First-principles data

| crystal | space group | theory | result |
|---|---|---|---|
| MnInHfS3 | Cmcm | DFT-r2SCAN | maximum integrated spin magnetization within an atomic sphere 3.77 μB |
| GeSiS4 | I-4 | DFT-r2SCAN | shear modulus of elasticity 18.8 GPa; Young's modulus (Y) 45.8 GPa; lateral contraction ratio ν 0.22; density 2.72 g/cm^3; bulk modulus (K) 25.1 GPa; A_U 2.5 |
| Rh2ZnAl | Fm-3m, #225 | DFT-r2SCAN | B_0 208 GPa |
| Y3Mg3RhCuAu | P-6, #174 | DFT-r2SCAN | interband part of Im ε(ω) at a photon energy of 3 eV 9.8; interband part of Im ε(ω) at a photon energy of 5 eV 4.8 |